| Crystal | Space group | Functional | Volume per atom [A^3/atom] |
|---|---|---|---|
| In4As2NP | Cm | r2SCAN | 24.1 |